DFT results

Ga4N2PAs (Cm), (010) surface, 8.8 Å film by r²SCAN -> nearest-neighbor distance averaged over all atoms 2.030 Å, slab thickness between the outermost nuclei 8.316 Å, shortest interatomic distance 1.852 Å